Simulation summary

diamond cubic Si in Fd-3m, interstitial Hf, charge +1, spin 3/2, about Td symmetry, nucleus: Si with 4 Si at 2.34 to 2.46 Å and 1 Hf at 2.80 Å, 2.8 Å from the atom with the most spin, mean of 6 alike; r2SCAN on HSE06 geometries (remark: the isotropic part lacks core polarization); isotropic ²⁹Si hyperfine coupling a: -2.44 MHz; axial ²⁹Si hyperfine coupling b (A∥ = a + 2b): -4.12 MHz